Task: estimate the time-dependent r2SCAN result for vacancy-ordered double perovskite Cs$_2$WCl$_6$ (Fm$\bar{3}$m, cubic).
Answer: main peak position of the TDDFT energy-loss function 23.2 eV

Q: What does time-dependent r2SCAN give for intermetallic ZrFeAl (Amm2, orthorhombic)?
A: The main peak position of the TDDFT energy-loss function is 17.8 eV.